* ordered GaSe₀.₅S₀.₅, 2D sheet: GGA-PBEsol electron affinity 3.73 eV
* NiZrGe half-Heusler (1 1 0) surface, 8.2 Å film: vdW-DF electron affinity 3.41 eV